DFT results

Calculations on Th$_3$As$_4$ (#220) (temperature: 600, bands: hse06, carriers: electrons, doping: 19) with r2SCAN's bands fitted to HSE06's (with spin-orbit coupling) yield a HSE06 band gap of the underlying bands, including spin–orbit coupling of 0.44 eV. With r2SCAN's bands fitted to HSE06's (with spin-orbit coupling), we obtain for CuSiPS (#29) (temperature: 300, bands: hse06, carriers: holes, doping: 19) a HSE06 band gap of the underlying bands, including spin–orbit coupling of 1.86 eV. With r2SCAN's bands fitted to HSE06's (with spin-orbit coupling), we obtain for Sr$_2$BeN$_2$ (#139) (temperature: 300, bands: hse06, carriers: holes, doping: 19) a HSE06 band gap of the underlying bands, including spin–orbit coupling of 1.82 eV. Calculations on MoSe$_2$ (#194) with r2SCAN's bands fitted to HSE06's (with spin-orbit coupling) yield a HSE06 band gap of the underlying bands, including spin–orbit coupling of 1.10 eV. With r2SCAN's bands fitted to HSE06's (with spin-orbit coupling), we obtain for gamma-PdCl2 (P21/c) (temperature: 300, bands: hse06, carriers: holes, doping: 19) a HSE06 band gap of the underlying bands, including spin–orbit coupling of 2.08 eV. Calculations on YSeF (P-6m2) (temperature: 300, bands: hse06, carriers: holes, doping: 19) with r2SCAN's bands fitted to HSE06's (with spin-orbit coupling) yield a HSE06 band gap of the underlying bands, including spin–orbit coupling of 2.16 eV. Calculations on LiCoS2 (P-3m1) (temperature: 300, bands: hse06, carriers: holes, doping: 19) with r2SCAN's bands fitted to HSE06's (with spin-orbit coupling) yield a HSE06 band gap of the underlying bands, including spin–orbit coupling of 1.78 eV. With r2SCAN's bands fitted to HSE06's (with spin-orbit coupling), we obtain for Sc4C3 (I-43d) (temperature: 600, bands: hse06, carriers: electrons, doping: 19) a HSE06 band gap of the underlying bands, including spin–orbit coupling of 1.04 eV. With r2SCAN's bands fitted to HSE06's (with spin-orbit coupling), we obtain for PbSn$_{11}$N$_{16}$ (#115) (temperature: 300, bands: hse06, carriers: electrons, doping: 19) a HSE06 band gap of the underlying bands, including spin–orbit coupling of 1.39 eV. Calculations on PdPtSeBr$_2$ (#8) (temperature: 300, bands: hse06, carriers: electrons, doping: 19) with r2SCAN's bands fitted to HSE06's (with spin-orbit coupling) yield a HSE06 band gap of the underlying bands, including spin–orbit coupling of 1.44 eV. Calculations on NaAlS2 (R-3m) (temperature: 300, bands: hse06, carriers: holes, doping: 19) with r2SCAN's bands fitted to HSE06's (with spin-orbit coupling) yield a HSE06 band gap of the underlying bands, including spin–orbit coupling of 3.55 eV. Calculations on LiIrS2 (P-3m1) (temperature: 300, bands: hse06, carriers: holes, doping: 19) with r2SCAN's bands fitted to HSE06's (with spin-orbit coupling) yield a HSE06 band gap of the underlying bands, including spin–orbit coupling of 2.20 eV. With r2SCAN's bands fitted to HSE06's (with spin-orbit coupling), we obtain for wurtzite ZnS (P63mc) (temperature: 300, bands: hse06, carriers: holes, doping: 19) a HSE06 band gap of the underlying bands, including spin–orbit coupling of 3.42 eV. With r2SCAN's bands fitted to HSE06's (with spin-orbit coupling), we obtain for CuGaI$_4$ (#82) (temperature: 300, bands: hse06, carriers: holes, doping: 19) a HSE06 band gap of the underlying bands, including spin–orbit coupling of 2.51 eV. Calculations on MoSeS (#186) (temperature: 300, bands: hse06, carriers: holes, doping: 19) with r2SCAN's bands fitted to HSE06's (with spin-orbit coupling) yield a HSE06 band gap of the underlying bands, including spin–orbit coupling of 1.09 eV. Calculations on BeICl (#65) (temperature: 300, bands: hse06, carriers: holes, doping: 19) with r2SCAN's bands fitted to HSE06's (with spin-orbit coupling) yield a HSE06 band gap of the underlying bands, including spin–orbit coupling of 5.15 eV.